First-principles data

r²SCAN+rVV10 gives a loss peak (mostly the Ge-H stretch of GeH2 bonded to two Si) in the infrared difference spectrum (after less before, reacting groups only, field normal to the surface, 20 cm-1 line width) of the step Cl* + H* → HCl(g) (with one atom from each of two neighbouring top atoms that aren't dimerised (GeH-Cl and GeH-H); each site atom also has an outer H) on otherwise H-terminated Si(001)-2×1 (simulation cell of 2.4 nm²) (remark: the product may have lower forms) an ω_harm of 2153 cm⁻¹.